| crystal | symmetry | system | method | substitutional energy [eV] |
|---|---|---|---|---|
| Pd2B | Pnnm, no. 58 | Au-for-Pd substitution, 1 out of 16 | MACE-MPA-0 (machine-learned potential) | 1.01 |